First-principles data

1. TiWMo₂O₈ (Cmc2₁): HSE06 hybrid DFT volume 11 Å^3/atom
2. Ca$_4$CrTiV$_2$O$_{12}$ (P-1): r²SCAN+U maximum on-site magnetic moment 2.31 μ_B, spontaneous magnetization 0.00 T, energy of the lowest non-ferromagnetic order relative to the ferromagnetic state -11 meV per magnetic atom
3. Nd(NO$_3$)(OH)$_2$ (P-1): r²SCAN+rVV10 (remark: 4f levels left out) computed energy gap 4.0 eV
4. chalcopyrite cadmium germanium diphosphide (I-42d), (211) face: r2SCAN meta-GGA surface energy 0.8 J/m2
5. HgZn$_{10}$Tl (I4$_1$/amd): r2SCAN meta-GGA logarithmic average phonon frequency ω$_{log}$ in r2SCAN 8.7 meV, r2SCAN London penetration depth λ$_L$ in the clean limit 49 nm, clean-limit coherence length (r2SCAN) 1059 nm, r2SCAN-calculated λ × mean-squared phonon energy 73 meV²
6. MgZnO$_2$ (P-4m2), temperature: 300: Boltzmann equation in r²SCAN mean phonon thermal conductivity at 300 K calculated with the r2SCAN functional 42.7 W/m-K, minimum over directions of the lattice thermal conductivity κ$_l$ at 300 K from r2SCAN Boltzmann transport 33.70 W/m-K, max/min LTC anisotropy at 300 K (DFT-r2SCAN + BTE) 1.40, average frequency-normalised phonon linewidth at 300 K (Boltzmann transport, r2SCAN) 0.84 %, ratio of coherence conductivity κ$_c$ to total lattice thermal conductivity κ$_L$ at 300 K (BTE with the r2SCAN functional) 0.31 %
7. Ca$_4$SbBr$_5$ (I4$_1$/amd): r²SCAN+rVV10 volume 32 Å^3/atom
8. NiTi$_2$O$_5$ (C2/c): r²SCAN+U formation enthalpy -2.8 eV atom⁻¹
9. AlGe$_3$O$_8$ (Cmmm): r²SCAN+rVV10 formation enthalpy -2.1 eV atom⁻¹
10. TiOsSi$_6$ (R-3): r2SCAN meta-GGA volume 16 Å^3/atom
11. Mg$_2$Hf$_3$Ge$_3$ (P6$_3$/mcm): r2SCAN meta-GGA pressure coefficient dν/dP of the highest optical mode at Γ 5.31 cm⁻¹ per GPa, −∂ln ω/∂ln V of the highest-frequency phonon at Γ 1.51, pressure-induced shift rate of the highest-frequency Raman peak 4.16 cm⁻¹ per GPa, lowest Grüneisen coefficient of Brillouin-zone-centre vibrations with frequencies exceeding 50 cm⁻¹ 1.13, hydrostatic bulk modulus 108 GPa, maximum phonon frequency ω$_{max}$ at the Gamma point (no NAC) 379 cm^-1
12. Rh$_4$Pd$_5$Ge (P4/m): r2SCAN meta-GGA calculated density 11.77 g/cm^3, decomposition energy ΔE$_d$ (compound minus competing phases) 138 meV/atom, cohesive energy of the solid 4.65 eV atom⁻¹, total DOS at the Fermi energy 1.16 per eV per atom